r²SCAN+rVV10 run on Mo(CO)6 adsorbed on θ-TaN(0001), with a full layer of NH in the places of the next N, coverage 1.12 per nm², intact (remark: an idealized termination) finished: shortest nonbonded distance from adsorbate O to surface H = 2.42 Å